Relaxed structures from a DFT study of MeOH adsorbed on AlN(0001), with three F for every four top Al atoms

They can include metastable forms and reference structures, such as a clean host or a free molecule. Learned potentials proposed many of the starting structures, and made any amorphous part.

A slab (Al48CF9H13N48O), relaxed in r2SCAN+rVV10 with the first 57 atoms held:
120
Lattice="10.7517 0 0 -5.3759 9.3113 0 0 0 28" pbc="T T F"
H 1.787 0.009 5
H -0.885 1.552 5
H 1.787 3.095 5
H 7.163 3.113 5
H 4.49 4.655 5
H 1.787 6.216 5
H 7.163 6.198 5
H -0.885 7.759 5
H 1.787 9.302 5
N 7.169 0.002 6.022
N 4.48 1.552 6.022
N 9.854 1.552 6.023
N 1.793 3.105 6.023
N 7.169 3.102 6.022
N -0.896 4.656 6.022
N 4.478 4.656 6.023
N -3.583 6.209 6.022
N 1.793 6.206 6.023
N -0.898 7.759 6.023
N 4.48 7.759 6.022
N -3.583 9.309 6.023
Al 3.621 0.064 6.586
Al 0.896 1.552 6.617
Al 6.199 1.552 6.586
Al 3.621 3.04 6.586
Al -1.755 3.167 6.586
Al 0.823 4.655 6.586
Al 6.272 4.656 6.617
Al -1.755 6.144 6.586
Al 3.621 6.271 6.586
Al 0.896 7.759 6.617
Al 6.199 7.759 6.586
Al 3.621 9.248 6.586
N 3.584 0 8.481
N 8.96 0 8.481
N 0.896 1.552 8.481
N 6.272 1.552 8.481
N -1.792 3.104 8.481
N 3.584 3.104 8.481
N 0.896 4.656 8.481
N 6.272 4.656 8.481
N -1.792 6.207 8.481
N 3.584 6.207 8.481
N -4.48 7.759 8.481
N 0.896 7.759 8.481
Al 1.792 0 9.069
Al 7.168 0 9.069
Al -0.896 1.552 9.069
Al 4.48 1.552 9.069
Al 1.792 3.104 9.069
Al 7.168 3.104 9.069
Al -0.896 4.656 9.069
Al 4.48 4.656 9.069
Al -3.584 6.207 9.069
Al 1.792 6.207 9.069
Al -0.896 7.759 9.069
Al 4.48 7.759 9.069
N 4.491 1.548 10.922
N 1.768 3.099 10.913
N -0.929 4.655 10.93
N 4.495 4.658 10.935
N 1.799 0.019 10.965
N 9.853 1.548 10.96
N 7.149 3.099 10.958
N -3.595 6.225 10.968
N 1.814 6.208 10.955
N -0.867 7.74 10.951
N 4.496 7.762 10.977
N 1.782 9.302 10.979
Al 3.573 3.097 11.47
Al 0.867 4.655 11.483
Al -1.756 9.307 11.531
Al 6.254 1.548 11.611
Al 0.889 1.57 11.575
Al 8.938 3.101 11.564
Al 6.277 4.661 11.585
Al -1.8 6.211 11.577
Al 3.616 6.198 11.579
Al 0.914 7.737 11.618
Al -4.463 7.789 11.619
Al 3.578 9.306 11.592
N 3.518 3.096 13.286
N 0.821 4.649 13.317
N 8.915 3.096 13.438
N -1.696 9.302 13.377
N 6.216 1.548 13.521
N 0.892 1.623 13.49
N 6.273 4.669 13.472
N -1.806 6.212 13.456
N 3.656 6.155 13.488
N 0.958 7.665 13.548
N 3.579 9.305 13.474
N -4.42 7.868 13.55
Al 1.94 0.152 14.007
Al 9.837 1.561 14.035
Al 1.814 3.22 13.983
Al 4.483 4.507 14.035
Al -0.923 4.652 14.017
Al 1.854 6.039 13.98
Al 4.374 1.637 14.098
Al 7.131 3.105 14.094
Al -3.579 6.236 14.107
Al -0.88 7.744 14.074
Al 4.5 7.769 14.113
Al 1.785 9.296 14.128
F 2.373 4.555 15.241
F 2.837 1.343 15.278
F 4.9 3.241 15.321
F -0.95 1.677 15.728
F -0.639 4.612 15.665
F -1.059 7.935 15.719
F 7.102 0.102 15.788
F 7.066 6.098 15.764
F 4.379 7.658 15.768
O 7.623 3.067 15.87
H 8.486 2.598 16.005
H 6.405 4.212 17.078
C 7.01 3.319 17.171
H 6.422 2.45 17.453
H 7.821 3.495 17.871

A slab (Al48CF9H13N48O), relaxed in r2SCAN+rVV10 with the first 57 atoms held:
120
Lattice="10.7517 0 0 -5.3759 9.3113 0 0 0 28" pbc="T T F"
H 1.787 0.009 5
H -0.885 1.552 5
H 1.787 3.095 5
H 7.163 3.113 5
H 4.49 4.655 5
H 1.787 6.216 5
H 7.163 6.198 5
H -0.885 7.759 5
H 1.787 9.302 5
N 7.169 0.002 6.022
N 4.48 1.552 6.022
N 9.854 1.552 6.023
N 1.793 3.105 6.023
N 7.169 3.102 6.022
N -0.896 4.656 6.022
N 4.478 4.656 6.023
N -3.583 6.209 6.022
N 1.793 6.206 6.023
N -0.898 7.759 6.023
N 4.48 7.759 6.022
N -3.583 9.309 6.023
Al 3.621 0.064 6.586
Al 0.896 1.552 6.617
Al 6.199 1.552 6.586
Al 3.621 3.04 6.586
Al -1.755 3.167 6.586
Al 0.823 4.655 6.586
Al 6.272 4.656 6.617
Al -1.755 6.144 6.586
Al 3.621 6.271 6.586
Al 0.896 7.759 6.617
Al 6.199 7.759 6.586
Al 3.621 9.248 6.586
N 3.584 0 8.481
N 8.96 0 8.481
N 0.896 1.552 8.481
N 6.272 1.552 8.481
N -1.792 3.104 8.481
N 3.584 3.104 8.481
N 0.896 4.656 8.481
N 6.272 4.656 8.481
N -1.792 6.207 8.481
N 3.584 6.207 8.481
N -4.48 7.759 8.481
N 0.896 7.759 8.481
Al 1.792 0 9.069
Al 7.168 0 9.069
Al -0.896 1.552 9.069
Al 4.48 1.552 9.069
Al 1.792 3.104 9.069
Al 7.168 3.104 9.069
Al -0.896 4.656 9.069
Al 4.48 4.656 9.069
Al -3.584 6.207 9.069
Al 1.792 6.207 9.069
Al -0.896 7.759 9.069
Al 4.48 7.759 9.069
N 4.491 1.549 10.926
N 1.769 3.105 10.912
N -0.929 4.653 10.934
N 4.496 4.659 10.932
N 1.801 0.017 10.962
N 9.853 1.545 10.954
N 7.149 3.097 10.958
N -3.595 6.227 10.965
N 1.813 6.205 10.959
N -0.866 7.743 10.951
N 4.494 7.763 10.978
N 1.783 9.303 10.982
Al 3.573 3.101 11.47
Al 0.866 4.654 11.495
Al -1.758 9.307 11.535
Al 6.253 1.548 11.614
Al 0.89 1.571 11.566
Al 8.938 3.091 11.561
Al 6.278 4.661 11.58
Al -1.802 6.214 11.569
Al 3.617 6.197 11.579
Al 0.916 7.737 11.617
Al -4.465 7.79 11.62
Al 3.58 9.308 11.6
N 3.521 3.106 13.286
N 0.811 4.647 13.342
N 8.917 3.083 13.434
N -1.806 6.217 13.446
N -1.7 9.303 13.385
N 6.214 1.548 13.532
N 0.902 1.625 13.457
N 6.281 4.669 13.461
N 3.658 6.152 13.484
N 0.961 7.663 13.545
N 3.579 9.307 13.483
N -4.424 7.867 13.554
Al 1.928 0.158 14.001
Al 1.818 3.206 13.99
Al 4.497 4.512 14.034
Al -0.941 4.648 13.979
Al 1.863 6.04 13.982
Al -0.898 1.557 14.07
Al 4.368 1.642 14.096
Al 7.136 3.099 14.089
Al -3.58 6.236 14.106
Al -0.878 7.745 14.069
Al 4.497 7.769 14.122
Al 1.788 9.293 14.131
F 2.833 1.375 15.269
F 4.901 3.262 15.326
F 2.351 4.56 15.254
F -0.703 1.588 15.729
F -0.899 4.524 15.671
F -1.036 7.895 15.72
F 7.077 0.079 15.791
F 7.096 6.082 15.763
F 4.355 7.608 15.77
O 7.63 3.148 15.863
H 8.504 3.59 16
H 6.335 2.042 17.023
C 7.015 2.873 17.157
H 6.505 3.771 17.495
H 7.816 2.583 17.83

A slab (Al48CF9H13N48O), relaxed in r2SCAN+rVV10 with the first 57 atoms held:
120
Lattice="10.7517 0 0 -5.3759 9.3113 0 0 0 28" pbc="T T F"
H 1.787 0.009 5
H -0.885 1.552 5
H 1.787 3.095 5
H 7.163 3.113 5
H 4.49 4.655 5
H 1.787 6.216 5
H 7.163 6.198 5
H -0.885 7.759 5
H 1.787 9.302 5
N 7.169 0.002 6.022
N 4.48 1.552 6.022
N 9.854 1.552 6.023
N 1.793 3.105 6.023
N 7.169 3.102 6.022
N -0.896 4.656 6.022
N 4.478 4.656 6.023
N -3.583 6.209 6.022
N 1.793 6.206 6.023
N -0.898 7.759 6.023
N 4.48 7.759 6.022
N -3.583 9.309 6.023
Al 3.621 0.064 6.586
Al 0.896 1.552 6.617
Al 6.199 1.552 6.586
Al 3.621 3.04 6.586
Al -1.755 3.167 6.586
Al 0.823 4.655 6.586
Al 6.272 4.656 6.617
Al -1.755 6.144 6.586
Al 3.621 6.271 6.586
Al 0.896 7.759 6.617
Al 6.199 7.759 6.586
Al 3.621 9.248 6.586
N 3.584 0 8.481
N 8.96 0 8.481
N 0.896 1.552 8.481
N 6.272 1.552 8.481
N -1.792 3.104 8.481
N 3.584 3.104 8.481
N 0.896 4.656 8.481
N 6.272 4.656 8.481
N -1.792 6.207 8.481
N 3.584 6.207 8.481
N -4.48 7.759 8.481
N 0.896 7.759 8.481
Al 1.792 0 9.069
Al 7.168 0 9.069
Al -0.896 1.552 9.069
Al 4.48 1.552 9.069
Al 1.792 3.104 9.069
Al 7.168 3.104 9.069
Al -0.896 4.656 9.069
Al 4.48 4.656 9.069
Al -3.584 6.207 9.069
Al 1.792 6.207 9.069
Al -0.896 7.759 9.069
Al 4.48 7.759 9.069
N 4.48 1.553 10.938
N 1.792 3.101 10.926
N -0.932 4.648 10.925
N 4.497 4.66 10.945
N 1.812 6.208 10.946
N -0.862 7.734 10.938
N 1.787 0.018 10.953
N -0.891 1.553 10.96
N 7.149 3.094 10.963
N -3.596 6.227 10.963
N 4.489 7.766 10.971
N 1.78 9.305 10.982
Al 3.587 3.113 11.531
Al 0.868 4.654 11.472
Al -1.774 9.288 11.492
Al 8.959 0.003 11.59
Al 6.249 1.546 11.604
Al 0.897 1.577 11.583
Al 8.941 3.096 11.572
Al 6.281 4.662 11.59
Al -1.798 6.207 11.562
Al 3.609 6.203 11.581
Al 0.917 7.732 11.612
Al -4.474 7.789 11.61
N 0.811 4.645 13.291
N -1.74 9.242 13.323
N 3.577 3.119 13.395
N -1.798 6.211 13.432
N 8.951 0.013 13.467
N 6.185 1.534 13.531
N 0.921 1.635 13.493
N 8.915 3.087 13.454
N 6.305 4.671 13.471
N 3.633 6.179 13.475
N 0.959 7.664 13.545
N -4.444 7.865 13.534
Al 1.916 0.131 14.007
Al 4.327 1.521 13.998
Al 1.818 3.25 14.014
Al -0.925 4.65 14
Al 1.841 6.025 14.004
Al -0.897 1.566 14.085
Al 7.137 3.097 14.082
Al 4.519 4.613 14.112
Al -3.568 6.25 14.085
Al -0.879 7.724 14.056
Al 4.481 7.78 14.11
Al 1.791 9.28 14.098
F 2.925 1.266 15.27
F 2.195 4.639 15.272
F -0.785 1.56 15.748
F 4.776 4.113 15.692
F -0.713 4.658 15.654
F -3.569 6.252 15.747
F -0.972 8.007 15.693
F 7.147 0.171 15.779
F 4.324 7.682 15.758
O 7.218 2.721 15.876
H 7.247 1.745 16.057
H 7.403 4.518 16.877
C 7.576 3.47 17.088
H 8.622 3.274 17.305
H 6.917 3.123 17.88
